Calculated properties

Ta₂WMoS₈ (P3m1, No. 156), substitutional Y impurity at the Ta site (site 1 of 2), 1 out of 6 by r²SCAN+rVV10 -> density of states within about 0.4 eV of the Fermi level 0.276 states/eV per atom
Zr₄GaSnC₂ (P6̄m2, No. 187) by GGA-PBEsol -> elastic constant C33 249.1 GPa, elastic constant C44 97.08 GPa, Poisson's ratio (Hill average) 0.222, longitudinal speed of sound in a polycrystal 6.179 km/s, transverse speed of sound in a polycrystal 3.695 km/s, elastic Debye temperature 472.6 K
CaCu₆Sb₄ (P3, No. 143), neutral Sb vacancy (7-fold site), periodic cell with 33 atoms by r²SCAN+SOC -> density of states within about 0.4 eV of the Fermi level 0.312 states/eV per atom
Rh2O3(II)-type Al₂O₃, substitutional P impurity at the Al site, 1 out of 16 by GGA-PBEsol -> substitution energy 5.88 eV
Be₃ZnCd₂Se₃Te₃ (P31m, No. 157), (101̄0) face, t_film = 12.2 Å by sX-LDA -> computed band gap 2.39 eV
HfZr₂N (Immm, No. 71), neutral interstitial O, periodic cell with 36 atoms by GGA-PBEsol -> density of states within about 0.4 eV of the Fermi level 0.569 states/eV per atom
ordered Cd₀.₂₅Zn₀.₇₅Te (P4̄m2, No. 115), neutral Cd-on-Te antisite (next to 4 Zn), 32-atom simulation cell, with respect to the elemental phases by GGA-PBEsol -> formation energy 3.20 eV
BaLaAl₂O₆ (Fm3̄m, No. 225), neutral O vacancy, 40-atom simulation cell, with respect to the elemental phases by HSE06 (remark: doubtful: it includes the strain energy of another functional's geometry) -> formation energy -1.59 eV